crystal  system  functional  remark  result
neutral Cu atom interacting with a second neutral Cu atom in vacuum  head-on impact, CM-frame energies, lowest electronic state obtained  scalar-relativistic PBE0  not checked against measurements  r<sub>min</sub> at 1000 eV 0.537 Å; r<sub>min</sub> at 3000 eV 0.3831 Å
Pd + Os system (two neutral atoms in free space)  head-on impact, CM-frame energies, lowest electronic state obtained  scalar-relativistic r2SCAN  not checked against measurements  r<sub>min</sub> at 300 eV 0.961 Å; r<sub>min</sub> at 1000 eV 0.732 Å; r<sub>min</sub> at 3000 eV 0.539 Å
N + Kr system (two neutral atoms in free space)  head-on impact, CM-frame energies, lowest electronic state obtained  scalar-relativistic CCSD(T)  not checked against measurements  r<sub>min</sub> at 1 eV 2.260 Å; r<sub>min</sub> at 3 eV 1.822 Å; r<sub>min</sub> at 10 eV 1.332 Å; r<sub>min</sub> at 30 eV 1.086 Å; r<sub>min</sub> at 100 eV 0.843 Å; r<sub>min</sub> at 300 eV 0.616 Å
an isolated pair of neutral C and Tl atoms  lowest electronic state found, head-on collision, by centre-of-mass energy  scalar-relativistic Hartree-Fock  not checked against measurements; lacks spin-orbit coupling, which matters here  r<sub>min</sub> at 1 eV 1.751 Å; r<sub>min</sub> at 3 eV 1.641 Å; r<sub>min</sub> at 10 eV 1.424 Å; r<sub>min</sub> at 30 eV 1.166 Å; r<sub>min</sub> at 100 eV 0.892 Å
Cu + Ga system (two neutral atoms in free space)  head-on impact, CM-frame energies, lowest electronic state obtained  scalar-relativistic r2SCAN  not checked against measurements  r<sub>min</sub> at 1000 eV 0.554 Å; r<sub>min</sub> at 3000 eV 0.3892 Å
Mg + I system (two neutral atoms in free space)  head-on impact, CM-frame energies, lowest electronic state obtained  scalar-relativistic ωB97M-V  not checked against measurements  r<sub>min</sub> at 1 eV 1.977 Å; r<sub>min</sub> at 3 eV 1.864 Å; r<sub>min</sub> at 10 eV 1.642 Å; r<sub>min</sub> at 30 eV 1.357 Å; r<sub>min</sub> at 100 eV 1.029 Å; r<sub>min</sub> at 300 eV 0.783 Å
Ga + Tl system (two neutral atoms in free space)  head-on impact, CM-frame energies, lowest electronic state obtained  scalar-relativistic Hartree-Fock  not checked against measurements  r<sub>min</sub> at 300 eV 0.927 Å; r<sub>min</sub> at 1000 eV 0.681 Å; r<sub>min</sub> at 3000 eV 0.502 Å
Co + Tc system (two neutral atoms in free space)  head-on impact, CM-frame energies, lowest electronic state obtained  scalar-relativistic MP2  not checked against measurements; less sure, as one determinant describes the pair poorly; far from CCSD(T), as second order isn't enough  r<sub>min</sub> at 1 eV 1.508 Å; r<sub>min</sub> at 3 eV 1.450 Å; r<sub>min</sub> at 30 eV 1.206 Å
an isolated pair of neutral V and Cr atoms  lowest electronic state found, head-on collision, by centre-of-mass energy  scalar-relativistic LDA  not checked against measurements  r<sub>min</sub> at 1000 eV 0.503 Å; r<sub>min</sub> at 3000 eV 0.3373 Å
Ar + Bi system (two neutral atoms in free space)  head-on impact, CM-frame energies, lowest electronic state obtained  scalar-relativistic Hartree-Fock  not checked against measurements  r<sub>min</sub> at 300 eV 0.896 Å; r<sub>min</sub> at 1000 eV 0.639 Å; r<sub>min</sub> at 3000 eV 0.4452 Å
an isolated pair of neutral As and Tl atoms  lowest electronic state found, head-on collision, by centre-of-mass energy  scalar-relativistic r2SCAN  not checked against measurements  r<sub>min</sub> at 300 eV 0.938 Å; r<sub>min</sub> at 1000 eV 0.695 Å; r<sub>min</sub> at 3000 eV 0.510 Å
Mn + Rb system (two neutral atoms in free space)  head-on impact, CM-frame energies, lowest electronic state obtained  scalar-relativistic PBE0  not checked against measurements  r<sub>min</sub> at 1000 eV 0.574 Å; r<sub>min</sub> at 3000 eV 0.3962 Å